Crystal, Symmetry, System, Functional, Energy of formation [eV/atom], experimental value
Sr₄FeOS₄, #36, -, r2SCAN, -2.2, -
W₂Fe₃Ni, #194, -, PBE, 0.0, -
Cs₂TlSrBr₅, #11, -, r2SCAN, -1.9, -
LiBi₃O₄Cl₂, #38, -, r2SCAN+rVV10, -1.6, -
Ba3SrSnTeS4, P4/nmm, -, r2SCAN, -2.0, -
YScPd, #62, -, PBEsol, -0.7, -
NaCN, #186, -, PBE, -0.2, NaCN (Fm-3m): formation enthalpy -89.79 kJ/mol (298 K)
K₂Pb₂Ge₂O₉, #63, -, r2SCAN, -1.5, -
HfTa₂O₇, #4, ISPIN = 1, HSE06, -3.1, -
SrAu₂Zn₂, #139, -, r2SCAN, -0.5, -
LaCoH₆, #166, -, r2SCAN, -0.5, -
MnPdGe, #62, -, r2SCAN, -0.4, -
PbTaO₄, #5, -, r2SCAN+rVV10, -2.2, -
HoAu₃, #12, -, r2SCAN, -0.8, -
Bi₂CrO₆, #121, -, r2SCAN+rVV10, -1.6, -
Ruddlesden-Popper Sr₃Cr₂O₇, -, -, PBE, -2.5, -